Compound; System; Method; Remark; Energy of the heaped or upright form less the flat-lying form [eV]
adsorbed tungsten cluster of 4 atoms on clean α-MoO3(010); unreacted with the surface; r²SCAN+rVV10; "this method missed its lab check; an atom lies within the surface; a larger cell may hold a lower, longer shape; rests on an intact structure that is metastable against reacting with the surface; the flat form isn't level"; -0.60